Simulation summary

| crystal | symmetry | case | theory | remark | result |
|---|---|---|---|---|---|
| triclinic Al₂ZnSeTe₃ | P1, no. 1 | neutral Se_Al (site 1 of 2), 35-site supercell | N12 | - | net spin moment of the cell 1 μB; largest spin moment on one atom 0.200 μB |
| trigonal ordered Mg₀.₆₂₅Zn₀.₃₇₅O | P3m1, no. 156 | Li_Mg (site 1 of 5), 1 in every 15 substituted | r²SCAN | doubtful: two programs disagree under PBEsol | net spin moment of the cell 1 μB |
| rhombohedral BiCa₂SbO₆ | R3, no. 146 | Pb_Bi, 1 in every 4 substituted | GGA-PBEsol | - | net spin moment of the cell 1 μB; largest spin moment on one atom 0.156 μB |
| KBa4Bi3O | I4/mcm | neutral Ba vacancy (site 2 of 2), 36-atom cell | GGA-PBEsol | doubtful: it relaxed to a cell whose proportions differ from the given one's by over 8% | net spin moment of the cell 1.468 μB; largest spin moment on one atom 0.130 μB |
| K5CoPoO2 | P4/mmm | Te substituting for Po, 1 in 4 | EV93 | - | net spin moment of the cell 8.001 μB; largest spin moment on one atom 1.802 μB |
| orthorhombic osmium(IV) chloride | Cmmm, no. 65 | vanadium atom occupying an Os lattice site, 1 in every 6 substituted | r2SCAN+D3(BJ) | - | net spin moment of the cell 1 μB; largest spin moment on one atom 1.195 μB |
| trigonal Al₅GaP₂As₄ | P3m1, no. 156 | neutral Vac_Al (site 4 of 5), 48-site supercell | PBEsol+SOC | doubtful: the moment doesn't fit the electron count, so bands are partly filled on this k-mesh | net spin moment of the cell 1.199 μB; largest spin moment on one atom 0.217 μB; largest orbital moment on one atom, in size 0.001 μB |
| monoclinic Al₃Ga₃P₄As₂ | Pm, no. 6 | neutral Vac_Al (site 3 of 3), 24-site supercell | MS1 | doubtful: the moment doesn't fit the electron count, so bands are partly filled on this k-mesh | net spin moment of the cell 1.222 μB; largest spin moment on one atom 0.294 μB |
| Al5P4Sb | I-4 | neutral Sb vacancy, 40-atom cell | rev-vdW-DF2 | - | net spin moment of the cell 0.998 μB; largest spin moment on one atom 0.038 μB |
| orthorhombic beryllium silicon nitride | Pna2₁, no. 33 | Pd_Si, 1 in every 16 substituted | LDA | - | net spin moment of the cell 2 μB; largest spin moment on one atom 0.704 μB |
| WMo3Se8 | P-6m2 | Sc substituting for W, 1 in 4 | r2SCAN+D3(BJ)-ATM | doubtful: the cell isn't fully relaxed | net spin moment of the cell 0.251 μB; largest spin moment on one atom 0.046 μB |
| cubic GaRbFr₂F₆ | Fm3̄m, no. 225 | neutral Vac_F, 30-site supercell | GGA-PBEsol | - | net spin moment of the cell 1 μB; largest spin moment on one atom 0.131 μB |
| Rb3KZn2Ge2 | Pm | neutral Ge vacancy (site 2 of 2), 32-atom cell | r²SCAN | doubtful | net spin moment of the cell 0.000 μB |
| tetragonal NpOS | P4/nmm, no. 129 | neutral Vac_Np, 24-site supercell | GGA-PBEsol | - | net spin moment of the cell 17 μB; largest spin moment on one atom 2.296 μB |
| orthorhombic Rb₂H₂SeO₂Cl₄ | Cmc2₁, no. 36 | neutral Liᵢ, 44-site supercell | r²SCAN | - | net spin moment of the cell 1 μB; largest spin moment on one atom 0.219 μB |
| rocksalt cadmium monosulfide | Fm3̄m, no. 225 | Ru_Cd, 1 in every 27 substituted | r2SCAN+rVV10 | doubtful | net spin moment of the cell 0.454 μB; largest spin moment on one atom 0.306 μB |
| double perovskite TiLa₂MgO₆ | - | Br_O (site 3 of 3), 1 in every 24 substituted | r2SCAN+D3(BJ) | - | net spin moment of the cell 1 μB; largest spin moment on one atom 0.263 μB |
| rhombohedral ordered In₀.₈Ga₀.₂N | R3m, no. 160 | neutral Vac_N (site 1 of 5), 30-site supercell | GGA-PBEsol | doubtful | net spin moment of the cell 0.250 μB; largest spin moment on one atom 0.018 μB |
| 2H-CuAlO2 | P63/mmc | Zn substituting for Cu, 1 in 8 | r²SCAN | - | net spin moment of the cell 0.938 μB; largest spin moment on one atom 0.192 μB |
| cubic monocalcium gallate | Fd3̄m, no. 227 | neutral Vac_Ca, 28-site supercell | r²SCAN | - | net spin moment of the cell 2 μB; largest spin moment on one atom 0.478 μB |
| rhombohedral InSr₂NaBr₆ | R3, no. 146 | neutral Vac_Br (site 2 of 2), 30-site supercell | SCAN | - | net spin moment of the cell 1 μB; largest spin moment on one atom 0.176 μB |
| monoclinic ordered K₀.₅Na₀.₅TlBr₂ | P2/m, no. 10 | Cd_Tl (site 1 of 2), 1 in every 8 substituted | GGA-PBEsol | - | net spin moment of the cell 0.998 μB; largest spin moment on one atom 0.313 μB |
| tetragonal barium tungsten oxide | - | Re_W, 1 in every 4 substituted | LDA | - | net spin moment of the cell 1 μB; largest spin moment on one atom 0.575 μB |
| NpOSe | P4/nmm | neutral Np vacancy, 24-atom cell | HISS | - | net spin moment of the cell 17.05 μB; largest spin moment on one atom 2.574 μB |